First-principles data

Q: What does RPBE//rev-vdW-DF2 give for MoO<sub>2</sub>Cl<sub>2</sub>* + H* → MoO<sub>2</sub>Cl* + HCl* on Mo(110) predosed to 5.3 H per nm² (in-plane cell area 1.12 nm²) (remark: it may split as it lands; only an estimate, as no saddle converged)?
A: The reaction barrier referenced to the separately adsorbed reactants is 2.79 eV.

Task: estimate the RPBE//rev-vdW-DF2 result for cyclo[CCH(O)CH<sub>2</sub>CH<sub>2</sub>CCHCH<sub>2</sub>CH<sub>2</sub>](ads) + O(ads) → cyclo[CCH(O)CH<sub>2</sub>CH<sub>2</sub>CCHCH<sub>2</sub>CH](ads) + OH(ads) on Rh(211).
Answer: reaction barrier referenced to the separately adsorbed reactants 1.48 eV

Task: estimate the r²SCAN+rVV10//rev-vdW-DF2 result for the reaction Ru(CH2CHCHCH2)(PhEt)* + O* → Ru(PhEt)* + CH2CHCHCH2O* on Ru(0001) (PhEt: ethylbenzene) (remark: the same calculation in rev-vdW-DF2 missed its lab check; only an estimate, as no saddle converged).
Answer: reaction barrier referenced to the separately adsorbed reactants 2.04 eV